DFT results

1. Fe2Au5As3 (#6): r2SCAN+rVV10 magnetic moment per atom 0.00 μB/atom
2. ScRu3Ge (#10): r²SCAN magnetic moment per atom 0.00 μB/atom
3. ordered NiTe0.5S0.5 (#12): r2SCAN+rVV10 magnetic moment per atom 0.00 μB/atom
4. Pt2TeSe4 (P3m1): r2SCAN+rVV10 magnetic moment per atom 0.00 μB/atom
5. ScFeRu2B2 (#187): r²SCAN magnetic moment per atom 0.00 μB/atom
6. Re5B7 (#194): r²SCAN magnetic moment per atom 0.00 μB/atom
7. SrCaGe2O6 (Pmn21): r2SCANh magnetic moment per atom 0.00 μB/atom
8. YAg2ScO4 (#166): r²SCAN magnetic moment per atom 0.00 μB/atom
9. Al4GeC2 (R-3m): r²SCAN magnetic moment per atom 0.00 μB/atom
10. AgCuSb2Te2S2 (#36): vdW-DF3-opt2 magnetic moment per atom 0.00 μB/atom
11. ZnCo4Fe6GeO16 (Cm): r2SCAN+U magnetic moment per atom 1.07 μB/atom
12. Hg2AsBr (#122): r2SCAN+rVV10 magnetic moment per atom 0.00 μB/atom
13. ScV2Pd4Sb4 (#121): r²SCAN magnetic moment per atom 0.00 μB/atom
14. RbTlS3 (#4): r2SCAN+rVV10 magnetic moment per atom 0.00 μB/atom
15. AuTaSe (P4/nmm): r2SCAN+rVV10 magnetic moment per atom 0.00 μB/atom
16. Na3Mg3Hf7TaN14 (#146): r²SCAN magnetic moment per atom 0.00 μB/atom
17. NaSmS2 (#166): r²SCAN (remark: 4f moments left out) magnetic moment per atom 0.00 μB/atom
18. AgC2Sb (P-1): r2SCAN+rVV10 magnetic moment per atom 0.00 μB/atom
19. Ca3TiOS4 (#8): r²SCAN magnetic moment per atom 0.00 μB/atom
20. La2CuSiN4 (#2): r²SCAN magnetic moment per atom 0.01 μB/atom
21. Mg2VO4 (#91): r²SCAN (remark: the magnetic order is undecided) magnetic moment per atom 0.14 μB/atom
22. Ru2VO5 (#63): r2SCAN+U magnetic moment per atom 0.00 μB/atom
23. ordered Mg0.25Zn0.75O (#221): r²SCAN magnetic moment per atom 0.00 μB/atom
24. TaVS6 (#2): r²SCAN magnetic moment per atom 0.00 μB/atom
25. ZrNiAg2 (#51): r²SCAN magnetic moment per atom 0.00 μB/atom
26. CaIr3 (#160): r²SCAN magnetic moment per atom 0.00 μB/atom
27. Cu2WO6 (#4): r²SCAN magnetic moment per atom 0.11 μB/atom
28. La2NiCoO6 (#148): r²SCAN magnetic moment per atom 0.30 μB/atom
29. La3Cu2InO9 (P-3c1): r2SCAN+U magnetic moment per atom 0.00 μB/atom
30. PdC (palladium monocarbide) (#63): r2SCAN+rVV10 magnetic moment per atom 0.00 μB/atom
31. CaAuGaO4 (R3m): r²SCAN magnetic moment per atom 0.00 μB/atom
32. FePd (P21/m): r²SCAN magnetic moment per atom 1.73 μB/atom [observed: FePd (disordered fcc, Fm-3m): saturation moment per atom = 1.5 μB (298 K, atomically disordered)]